{"compound": "U2SbN2", "space_group": "I4/mmm, no. 139", "method": "PBEsol", "magnetic moment [μB per atom]": 0.60}
{"compound": "intermetallic MnFe2Al3", "system": "(101)-oriented film, about 8 Å thick ({310} on the underlying cubic axes), with Cd for the outermost Al", "method": "r2SCAN", "remark": "doubtful: the cell isn't fully relaxed", "magnetic moment [μB per atom]": 1.36}
{"compound": "TmVO4", "space_group": "I41/a", "system": "(001) surface, 5.5 Å film", "method": "N12", "magnetic moment [μB per atom]": 0.33}
{"compound": "CmPd3", "system": "(111) film, about 7 Å thick, with Zr for the outermost Cm", "method": "r2SCAN", "magnetic moment [μB per atom]": 0.58}
{"compound": "intermetallic TiMnRuSn(110) surface", "space_group": "F-43m, no. 216", "system": "4.3 Å film", "method": "r2SCAN", "remark": "doubtful", "magnetic moment [μB per atom]": 0.71}
{"compound": "potassium sodium chromium hydride (K2NaCrH6)", "space_group": "Fm-3m, no. 225", "method": "AM05", "magnetic moment [μB per atom]": 0.30}
{"compound": "VNbO4", "space_group": "Cmm2", "system": "(100) surface, 6.6 Å film", "method": "r2SCAN", "magnetic moment [μB per atom]": 0.33}
{"compound": "CuAgB2F10", "space_group": "P4", "method": "PBEsol+SOC", "magnetic moment [μB per atom]": 0.07}
{"compound": "intermetallic CoRuCu16", "space_group": "C2/m, no. 12", "method": "r2SCAN", "magnetic moment [μB per atom]": 0.12}
{"compound": "MnGaAl2", "space_group": "I4/mmm", "system": "(100) surface, 3.7 Å film", "method": "PBEsol+SOC", "magnetic moment [μB per atom]": 0.30}
{"compound": "intermetallic Sr8Ir4Co3Pt", "space_group": "R3m, no. 160", "method": "PBEsol", "magnetic moment [μB per atom]": 0.29}
{"compound": "intermetallic Ru2CoAl2", "space_group": "I4/mmm, no. 139", "method": "HISS", "magnetic moment [μB per atom]": 0.58}
{"compound": "CrCo7Rh", "space_group": "Imm2", "method": "r2SCAN", "remark": "doubtful: the cells may be in different spin or electronic states, so their differences needn't come from the stated change", "magnetic moment [μB per atom]": 1.11}
{"compound": "MnFe2Ni", "space_group": "R-3m", "method": "HISS", "magnetic moment [μB per atom]": 2.49}
{"compound": "barium copper oxide (Ba3Cu2O5)", "system": "(010)-oriented film, about 8 Å thick (on the ordered crystal's own axes), with Ca for the outermost Ba", "method": "HSE06", "magnetic moment [μB per atom]": 0.10}
{"compound": "francium rhodium fluoride (FrRhF6)", "space_group": "R-3, no. 148", "system": "(11-20) surface, 12.0 Å film", "method": "PBEsol", "magnetic moment [μB per atom]": 0.25}